At the HSE06 on r²SCAN geometries (VASP) level, substitutional Sn on the Si site at the (4,4) quadruple Shockley stacking fault on the (0001) plane in silicon carbide [P6₃mc, #186] (4H polytype, Zhdanov numbers counted towards the Si face, charge 0, relative to its hexagonal site in the bulk) (remark: not checked against measurements) shows a relative defect energy ΔE at a hexagonal (h) site 0.9 Å from the fault mid-plane towards the anion-polar face of -0.002 eV and a site energy at 1.6 Å from the fault center toward the cation face (cubic stacking) of 0.042 eV.
According to PBEsol on rescaled r²SCAN geometries (VASP), Ar interstitial at the (111) intrinsic stacking fault in germanium [Fd-3m, #227] (charge 0, relative to its lowest site in the bulk) (remark: not checked against measurements) has an E_site at d = 1.6 Å from the fault center (next to 6 Ge) of -1.275 eV.